DFT results

Compound & Space group & Theory & Result \\
\hline
Mg$_3$NiFe$_2$O$_8$ & R$\bar{3}$m & r2SCAN+U & V/N 10.2 A^3/atom \\
YPd$_2$ & Fd$\bar{3}$m & r2SCAN meta-GGA & ΔH$_f$ -0.81 eV/atom \\
NaCa$_4$Mg$_4$In & P4/m & r2SCAN meta-GGA & V/N 30.0 A^3/atom \\
MnCoGe & F$\bar{4}$3m & r2SCAN meta-GGA & V/N 14.2 A^3/atom \\